{"formula": "CuP15", "sg": "P-1", "xc": "r2SCAN", "shear elastic modulus [GPa]": 15, "Young's modulus [GPa]": 37}
{"formula": "Ba3NiO4", "sg": "Cmcm", "xc": "r2SCAN", "shear elastic modulus [GPa]": 41, "Young's modulus [GPa]": 106}
{"formula": "Sr24MoSi7O8", "sg": "Pm", "xc": "r²SCAN+rVV10", "shear elastic modulus [GPa]": 35, "Young's modulus [GPa]": 85}
{"formula": "WO3", "sg": "Cc", "xc": "r2SCAN", "shear elastic modulus [GPa]": 41, "Young's modulus [GPa]": 109}
{"formula": "KAlO2", "sg": "R-3m", "xc": "r2SCAN", "shear elastic modulus [GPa]": 87, "Young's modulus [GPa]": 216}
{"formula": "Zr4V4Ge3Si", "sg": "Cmcm", "xc": "r2SCAN", "shear elastic modulus [GPa]": 85, "Young's modulus [GPa]": 210}
{"formula": "Ni12In2AlTe2", "sg": "I4mm", "xc": "PBEsol", "shear elastic modulus [GPa]": 61, "Young's modulus [GPa]": 160}
{"formula": "Ag2Cu2TeO6", "sg": "C2/m", "xc": "r2SCAN", "shear elastic modulus [GPa]": 25, "Young's modulus [GPa]": 66}
{"formula": "NaRhSi2O6", "sg": "C2/c", "xc": "r2SCAN", "shear elastic modulus [GPa]": 72, "Young's modulus [GPa]": 183}
{"formula": "Ir2Ga", "sg": "Pbam", "xc": "r2SCAN", "shear elastic modulus [GPa]": 129, "Young's modulus [GPa]": 335}
{"formula": "La2Gd2Si2O7S3", "sg": "I41/amd", "xc": "r2SCAN", "shear elastic modulus [GPa]": 54, "Young's modulus [GPa]": 140}
{"formula": "NaNi2ScO6", "sg": "C2/m", "xc": "r²SCAN+U+rVV10", "shear elastic modulus [GPa]": 35, "Young's modulus [GPa]": 89}
{"formula": "AgBeGaTe3", "sg": "P212121", "xc": "r²SCAN+rVV10", "shear elastic modulus [GPa]": 19, "Young's modulus [GPa]": 49}
{"formula": "CdCON2H4Cl2", "sg": "P-1", "xc": "r²SCAN+rVV10", "shear elastic modulus [GPa]": 8, "Young's modulus [GPa]": 22}
{"formula": "ScHfSi", "sg": "P4/nmm", "xc": "r2SCAN", "shear elastic modulus [GPa]": 54, "Young's modulus [GPa]": 138}
{"formula": "CuSbTe", "sg": "I41md", "xc": "r2SCAN", "shear elastic modulus [GPa]": 21, "Young's modulus [GPa]": 55}